BiSnF5 [P21/c] was studied in r2SCAN+rVV10, where its ρ equals 6.72 g/cm3.
Na4MnO4 [P-421c] was studied in r2SCAN+U, where its average volume per atom equals 13 Å³ per atom.
scandium nickel arsenide (ScNiAs) [P-62m, hexagonal] was studied in r2SCAN+rVV10, where its shear modulus equals 72 GPa and its Young modulus equals 184 GPa.
Within DFT-r2SCAN, tin germanide (Sn₃Ge₅) [P-1, triclinic] is found to have a magnetic moment per atom of 0.0 μB per atom.
CoNi [P-6m2] (u: 4.0, double counting: fixed, bands: pbesol, kelvin: 600) was studied in PBEsol+DMFT at 600 K with U = 4 eV and a fixed double counting, where its share of the density of states projected onto magnetic ions at the poorer gap edge in dynamical mean-field theory (0 if there is no gap or a wide band sets it) equals 0.00 %.
tungsten aluminum arsenide (WAl₂As₄) [Pmn2₁, orthorhombic] was studied in r2SCAN+rVV10 (remark: without spin-orbit coupling), where its computed band gap equals 0.3 eV.
Within DFT-r2SCAN, V2W2O9 [R-3c] (remark: the magnetic order is undecided) is found to have a largest atom-resolved magnetic moment of 1.34 Bohr magnetons, a magnetisation μ_0M of 0.34 T and an E(lowest non-FM order) − E(FM) of 3 meV per magnetic atom.
Fr₄RaSr₂CaBi₄ [Pmn2₁, orthorhombic] was studied in r2SCAN+rVV10, where its shear modulus equals 10 GPa and its Young modulus equals 25 GPa.